First-principles data

formula & space group & system & functional & remark & cleavage energy [J/m²] \\
\hline
WMoS4 & Pmma & sheet, 2 layers & PBE+D3(BJ) & - & 0.56 \\
WCTe & Cmc21 & sheet, 2 layers & PBE+D3(BJ) & doubtful & -0.14 \\
Ga3SeS2 & C2/m & sheet, 2 layers & r2SCAN+rVV10 & - & 0.26 \\
3R-MoSSe & - & isolated sheet, 1-layer-thick film & r2SCAN+rVV10 & - & 0.38 \\
HfSnS$_2$Se$_2$ & P2/m, monoclinic & isolated sheet, N = 4 layers & PBE+D3(BJ) & - & 0.38 \\
rhombohedral Bi$_2$Se$_3$ & R$\bar{3}$m, rhombohedral & isolated sheet, N = 2 layers & PET-OMat-S+D3(BJ) (machine-learned potential) & - & 0.36 \\
ordered W$_{0.5}$Mo$_{0.5}$Te$_2$ & Cm, monoclinic & isolated sheet, N = 3 layers & PBE+D3(BJ) & - & 0.60 \\
HfSeTe & P3m1, trigonal & isolated sheet, N = 2 layers & PBE+D3(BJ) & - & 0.48 \\
ordered PtS$_{0.5}$Se$_{1.5}$ & Pm, monoclinic & isolated sheet, 1-layer-thick film & optB88-vdW & - & 0.42 \\
ordered InSe$_{0.5}$S$_{0.5}$ & P$\bar{3}$m1, trigonal & isolated sheet, 1-layer-thick film & PBE+D3(BJ) & - & 0.29 \\
BN & P$\bar{6}$m2, hexagonal & isolated sheet, N = 3 layers & optB86b-vdW & - & 0.46 \\
NbSSe & R3m, rhombohedral & isolated sheet, N = 3 layers & PBE+D3(BJ) & - & 0.61 \\
TaNbMo2O11 & R3m & sheet, 2 layers & PBE+D3(BJ) & - & 0.48 \\
ordered GaTe$_{0.5}$Se$_{0.5}$ & R3m, rhombohedral & isolated sheet, N = 4 layers & PBE+D3(BJ) & - & 0.34 \\
monoclinic ReMo$_2$S$_6$ & Cm, no. 8 & sheet, 2 layers & PBE+D3(BJ) & - & 0.60 \\
ordered Sb$_2$Se$_{1.5}$Te$_{1.5}$ & Pm, monoclinic & isolated sheet, 1-layer-thick film & PBE+D3(BJ) & - & 0.55 \\
BiSbSe$_2$Te & R3m, rhombohedral & isolated sheet, 1-layer-thick film & PBE+D3(BJ) & - & 0.42 \\
ordered Bi$_2$S$_{0.5}$Se$_{0.5}$Te$_2$ & C2/m, monoclinic & isolated sheet, 1-layer-thick film & PET-OMAD-S+D3(BJ) (machine-learned potential) & - & 0.68 \\
BiSb$_3$Se$_2$Te$_4$ & Cm, monoclinic & isolated sheet, 1-layer-thick film & PBE+D3(BJ) & - & 0.44 \\
ordered In$_{0.5}$Ga$_{0.5}$S$_{0.5}$Se$_{0.5}$ & R3m, rhombohedral & isolated sheet, 1-layer-thick film & PBE+D3(BJ) & - & 0.30 \\
Sn2GeSe6 & P-31m & sheet, 1 layer & r2SCAN+D3(BJ) & - & 0.29 \\
Hf$_2$ZrS$_6$ & C2/m, monoclinic & isolated sheet, 1-layer-thick film & PBE+D3(BJ) & - & 0.39 \\
NbWS$_4$ & Pmma, orthorhombic & isolated sheet, N = 2 layers & rev-vdW-DF2 & - & 0.42 \\
NbWS$_2$Se$_2$ & Cm, monoclinic & isolated sheet, N = 2 layers & PBE+D3(BJ) & - & 0.66 \\
Hg3B2O6 & R-3c & sheet, 2 layers & PBE+D3(BJ) & - & 0.47 \\
Pt$_3$Se$_5$S & R3, rhombohedral & isolated sheet, N = 3 layers & PBE+D3(BJ) & - & 0.70 \\
SnPtS$_2$Se$_2$ & Pm, monoclinic & isolated sheet, N = 3 layers & PET-OMat-S+D3(BJ) (machine-learned potential) & - & 0.51 \\
InNbP$_2$Br$_2$ & Pm, monoclinic & isolated sheet, 1-layer-thick film & SevenNet-0+D3(BJ) (machine-learned potential) & - & 0.27 \\
In$_2$PBr & Pmn2$_1$, orthorhombic & isolated sheet, 1-layer-thick film & PBE+D3(BJ) & - & 0.21 \\
Ca$_2$FeO$_3$Cl & P4/nmm, tetragonal & isolated sheet, N = 2 layers & PBE+D3(BJ) & - & 0.49 \\
ZrSnS$_4$ & P2/m, monoclinic & isolated sheet, N = 4 layers & PBE+D3(BJ) & - & 0.38 \\
SnSTe & P3m1 & sheet, 3 layers & vdW-DF-cx & - & 0.43 \\